Simulation summary

* orthorhombic IrNiSi2 (No. 31), (001) in-plane biaxial strain of +3%, no out-of-plane cell relaxation: PBE DOS near EF (about ±0.2 eV) 0.193 states/eV per atom, strain energy 31.20 meV/atom, average in-plane stress (tensile positive) 11.59 GPa
* orthorhombic Ca2OF2 (No. 65): PBE+D3 calculated Eg (direct) 3.288 eV
* monoclinic Bi4AsO4Br (No. 12), -3% isotropic strain within the (001) plane: PBE atomic volume 19.3 A^3/atom
* tetragonal BaH2GeO4 (No. 122), cell parameters taken from SrH2GeO4: vdW-DF-cx (remark: doubtful) directionally averaged hole effective mass (harmonic mean) 3.562 m₀
* tetragonal Zn2STe (No. 115), -0.75% isotropic strain within the (110) plane: PET-OMAD-S (machine-learned potential) strain energy 0.644 meV/atom, average in-plane stress (tensile positive) -0.590 GPa
* MgZnAl4O8 (F-43m): PBE static dielectric constant κ 8.9
* rock-salt ZrC (Fm-3m): PBEsol elastic tensor component C44 156.7 GPa, Poisson's ratio νH in the Hill approximation 0.207, longitudinal wave velocity of the polycrystalline aggregate 8.323 km s⁻¹, isotropic aggregate VS 5.059 km s⁻¹, Debye temperature from elastic constants 713.4 K; vs experiment: C44 = 159.3 GPa (rock salt, single crystal), Poisson's ratio = 0.2 (face-centred cubic), longitudinal speed of sound = 8.24 km/s (298 K), Debye temperature = 649 K (calorimetric, per gram-atom of alloy, low-temperature heat capacity)
* Pb2HfNbO6 (P4/mmm), -0.5% uniaxial strain along [001]: PBEsol atomic volume 13.6 A^3/atom
* HfV3N4 (R-3m): PET-MAD-S 1.6 (machine-learned potential) bulk modulus K 256 GPa
* cubic Ba2ZrTiO6 (No. 225): PBEsol ΔHf -3.29 eV atom⁻¹
* orthorhombic Al3AsSb2 (No. 44), -1% isotropic strain within the (001) plane: PBE (remark: doubtful) static dielectric constant κ 13.0
* monoclinic HfWO4 (No. 7), -1.5% isotropic strain within the (100) plane: PBE first-shell Hf bond distance (max.) 2.581 Å, out-of-plane strain normal to (100) 1.476 %
* trigonal In6N5P (No. 156): PET-OMAD-S (machine-learned potential) lowest zone-center optical phonon frequency (negative if imaginary) 35.81 cm^-1
* monoclinic MgCd3ZnTe5 (No. 8), -1% isotropic strain within the (001) plane: r2SCAN unit-cell parameter a 14.96 Å, b lattice parameter 4.508 Å, c lattice constant 11.20 Å, mass per unit volume 5.327 g cm⁻³, mean NN distance 2.742 Å, min. Mg–1NN distance 2.773 Å
* C15 CaPt2 (Fd-3m): TPSS DOS near EF (about ±0.2 eV) 0.715 states/eV per atom
* rhombohedral MgZn5Te6 (No. 146): MACE-MPA-0 (machine-learned potential) lowest zone-center optical phonon frequency (negative if imaginary) 41.38 cm^-1